Calculated properties

## Li2ZnSi3 [Cm], Si-site As (next to 3 Li and 4 Si), 1 in 12
PBE results
energy of substitution: 0.13 eV

## K2As2SnS6 [P-3], As-site Si, 1 in 6
optB88-vdW results
energy of substitution: 0.12 eV

## SnGe [P3m1], Pb substituting for Ge (site 1 of 3), 1 in 12
MACE-MPA-0 (machine-learned potential) results
energy of substitution: 0.54 eV

## calcium selenate [I4_1/a], O-site H, 1 in 16
r2SCAN results
energy of substitution: 3.42 eV

## rock-salt cadmium(II) oxide, O-site Cl, 1 in 16
SevenNet-l3i5 (machine-learned potential) results
energy of substitution: 1.75 eV

## SnSi4C5 [R3m], Si-site Al (site 4 of 4), 1 in 16
r2SCAN results
remark: doubtful: it includes the strain energy of another functional's geometry
energy of substitution: 0.77 eV

## hexagonal rhenium diboride, B-site C, 1 in 16
r2SCAN results
energy of substitution: 1.51 eV

## Cd2HgTe3 [Pm], Cd-site Zn (site 4 of 4), 1 in 8
rev-vdW-DF2 results
remark: doubtful: it includes the strain energy of another functional's geometry
energy of substitution: 0.01 eV

## Si3C [P-4m2], Ga substituting for Si (next to 4 Si), under +1.2% of biaxial strain in the (001) plane, 1 in 24
PET-OMat-S (machine-learned potential) results
energy of substitution: 0.58 eV

## W2Mo5 [C2/m], Ta substituting for Mo (site 3 of 3), 1 in 20
PBE results
energy of substitution: -0.53 eV

## copper zinc tin selenide [I-42m], Sn-site Ga, 1 in 4
PBEsol results
energy of substitution: -0.57 eV

## Hf2Zr2Si4Se3S [Cm], Si-site Ga, 1 in 16
r2SCAN+rVV10 results
remark: doubtful: it includes the strain energy of another functional's geometry
energy of substitution: 0.71 eV